Computed values

Q: What does r2SCAN+rVV10 give for the reaction O-SiMe2(NMe2)* + H2O → O-SiMe(NMe2)(OH)* + CH4 (co-reactant's ligand exchange; following O-H* + SiMe2(NMe2)2 → O-SiMe2(NMe2)* + HNMe2; the grafted Si is bonded to one O of the surface) on α-cristobalite SiO2(101) with 4.9 single silanols per nm² (1.63 nm² cell) (remark: not checked against measurements)?
A: The pre-reaction adsorption energy, negative when bound is -0.76 eV, the reaction energy ΔE, separated reactants → separated products is -1.10 eV, the reaction energy from separated reactants to separated products, best site found is -1.41 eV, the ΔE$_{rxn}$ from the separated reactants to the adsorbed products, prior to desorption is -1.26 eV and the energy of desorption of the gaseous product is 0.17 eV.

Task: estimate the ωB97M-V//r2SCAN+rVV10 result for the reaction Hf(NEtMe)4 → Hf(NEtMe)3* + NEtMe* (dissociative adsorption) on uncovered β-Si$_{3}$N$_{4}$(0001) (surface cell area 1.50 nm²) (remark: not checked against measurements).
Answer: pre-reaction adsorption energy, negative when bound -6.40 eV and energy change from the separated reactants to the product, at the best site located -6.76 eV

Q: What does r2SCAN+rVV10 give for the etch step *Ti + *NH2 + HCl(g) → *Ti-Cl + NH3(g) (HCl turning NH2 into NH3; once the site has reacted with 2 HCl) on adsorbate-free TiN(100) (surface unit cell of 1.16 nm²) (remark: not checked against measurements; its electronic state is in doubt)?
A: The binding energy of the reactant on the surface before reaction (negative if bound) is -0.83 eV.

Q: What does RPBE//r2SCAN+rVV10 give for the reaction Pt(MeCp)Me3 → C9H15Pt* + H* (dissociative adsorption) on Ir(111), with a quarter layer of O in fcc hollows (2×2) (surface cell area 1.02 nm²) (remark: not checked against measurements)?
A: The pre-reaction adsorption energy, negative when bound is 0.26 eV, the E(product) − E(separated reactants) is 0.79 eV and the energy change from the separated reactants to the product, at the best site located is 0.83 eV.

Q: What does r2SCAN+rVV10 give for the reaction O-H* + Sn(NMe2)4 → O-Sn(NMe2)3* + HNMe2 (first ligand exchange) on hydroxylated HfO$_{2}$ (monoclinic) (001), 7.6 bridging OH/nm^2 (surface cell area 1.06 nm²) (remark: not checked against measurements)?
A: The pre-reaction adsorption energy, negative when bound is -2.14 eV, the reaction energy ΔE, separated reactants → separated products is -1.63 eV, the reaction energy from separated reactants to separated products, best site found is -2.29 eV, the ΔE$_{rxn}$ from the separated reactants to the adsorbed products, prior to desorption is -2.29 eV and the energy of desorption of the gaseous product is 0.66 eV.

Task: estimate the RPBE//r2SCAN+rVV10 result for the reaction SiHCl3(g) → SiHCl2* + Cl* (dissociative adsorption) at the two atoms of one dimer (bare Si and bare Si) on otherwise H-covered Si(001)-2×1, with one As atom in the nearest like top site that isn't bonded to the site (no H on As, 2.36 nm² cell) (remark: not checked against measurements).
Answer: pre-reaction adsorption energy, negative when bound 0.12 eV and E(product) − E(separated reactants) -1.59 eV

Task: estimate the rev-vdW-DF2//r2SCAN+rVV10 result for the reaction SnH4(g) → SnH3* + H* (dissociative adsorption) at two bonded surface atoms (bare Ge and bare Ge) on Ge(110) surface with its remaining dangling bonds terminated by H (surface cell area 1.36 nm²) (remark: not checked against measurements).
Answer: pre-reaction adsorption energy, negative when bound -0.37 eV and E(product) − E(separated reactants) -1.57 eV

Q: What does r2SCAN+rVV10 give for the etch step CHF3(g) → CF2 (near the surface, with no covalent bond to it) + F (on 1 Al) + H (on 1 O) (CHF3 breaking its C-F bond) on clean α-Al$_{2}$O$_{3}$(0001) (surface unit cell of 1.37 nm²) (remark: not checked against measurements)?
A: The binding energy of the reactant on the surface before reaction (negative if bound) is -0.84 eV and the energy of the product relative to the separated reactants is -0.26 eV.

Task: estimate the HSE06-D3(BJ)//r2SCAN+rVV10 result for the etch step (*Ge)(*GeF)(*Si)SiF + HF(g) → (*GeF)(*Si)SiF2 + *GeH (HF breaking the Si-Ge back bond) on Si0.5Ge0.5(100)-(2×1), with one F on each dimer atom (at the Si that starts bonded to F at 1.59, Si at 2.35, Ge at 2.39 and Ge at 2.47 Å, whose 2.39 Å bond breaks, 1.22 nm² cell) (remark: not checked against measurements; one random arrangement of the alloy).
Answer: initial-state adsorption energy E$_{ad}$ (negative for binding) -0.46 eV and energy change on forming the product from the separated reactants -0.43 eV

Q: What does RPBE//r2SCAN+rVV10 give for the reaction Si2H6(g) + H* → SiH3* + SiH4(g) (exchange with a surface group; the molecule's Si atom gives one of its own H atoms to the leaving group, and takes the surface's) at a surface Si atom on hydrogen-terminated Si(001)-2×1 surface (surface cell area 2.36 nm²) (remark: not checked against measurements)?
A: The pre-reaction adsorption energy, negative when bound is 0.39 eV, the reaction energy ΔE, separated reactants → separated products is -0.11 eV, the ΔE$_{rxn}$ from the separated reactants to the adsorbed products, prior to desorption is 0.08 eV and the energy of desorption of the gaseous product is -0.18 eV.

Task: estimate the r2SCAN+rVV10 result for the reaction SiH4(g) → SiH3* + H* (dissociative adsorption) at the two atoms of one dimer (bare Si and bare Si) on clean Si(001)-2×1, with one Ga atom in the nearest like top site that isn't bonded to the site (2.36 nm² cell) (remark: not checked against measurements).
Answer: pre-reaction adsorption energy, negative when bound -0.44 eV and E(product) − E(separated reactants) -2.28 eV

Task: estimate the HSE06-D3(BJ)//r2SCAN+rVV10 result for the reaction GaCH3(g) + NH2* → NH(GaH(CH3))* (insertion in a surface bond) at a surface Al atom on otherwise H-covered AlN(0001) (H on three top atoms in four, a neighbouring Al bears H, 1.00 nm² cell) (remark: not checked against measurements; an electron probably moves on adsorption; the surface has already gained unpaired spins; the surface rearranged as it relaxed).
Answer: pre-reaction adsorption energy, negative when bound -1.09 eV

Q: What does RPBE//r2SCAN+rVV10 give for the reaction O-H* + Zr(NEtMe)4 → O-Zr(NEtMe)3* + HNEtMe (first ligand exchange) on hydroxylated ZrO$_{2}$ (monoclinic) ($\bar{1}$11), 4.5 bridging OH/nm^2 (surface cell area 1.33 nm²) (remark: not checked against measurements)?
A: The pre-reaction adsorption energy, negative when bound is 1.65 eV, the reaction energy ΔE, separated reactants → separated products is -0.16 eV, the reaction energy from separated reactants to separated products, best site found is -0.60 eV, the ΔE$_{rxn}$ from the separated reactants to the adsorbed products, prior to desorption is 0.67 eV and the energy of desorption of the gaseous product is -0.83 eV.

Task: estimate the HSE06-D3(BJ)//r2SCAN+rVV10 result for the etch step ClF3(g) → ClF2 (near the surface, with no covalent bond to it) + F (on 1 B), where the ClF2 is held as an anion (ClF3 breaking its Cl-F bond) on monolayer h-BN (1.35 nm² supercell) (remark: not checked against measurements).
Answer: initial-state adsorption energy E$_{ad}$ (negative for binding) -0.22 eV

Task: estimate the r2SCAN+rVV10 result for the etch step *ZnF + HF(g) → *ZnF-F + H (on 1 O) (HF splitting its H-F bond) on fluorinated wurtzite ZnO(0001), with 5.6 bridging F per nm² (initial-state bond distances from one O at the site to Zn: 1.93, 1.93, 1.93 and 1.98 Å, surface cell of 1.08 nm²) (remark: not checked against measurements; the polar slab has an unscreened field).
Answer: initial-state adsorption energy E$_{ad}$ (negative for binding) -1.02 eV and energy change on forming the product from the separated reactants -0.38 eV

Q: What does HSE06-D3(BJ)//r2SCAN+rVV10 give for the reaction O-H* + SiMe3(NMe2) → O-SiMe3* + HNMe2 (first ligand exchange) on OH-covered bixbyite Y$_{2}$O$_{3}$(111), bridging OH site density 3.1 per nm² (surface cell area 1.94 nm²) (remark: not checked against measurements)?
A: The pre-reaction adsorption energy, negative when bound is -1.01 eV, the reaction energy ΔE, separated reactants → separated products is -1.29 eV, the ΔE$_{rxn}$ from the separated reactants to the adsorbed products, prior to desorption is -2.33 eV and the energy of desorption of the gaseous product is 1.04 eV.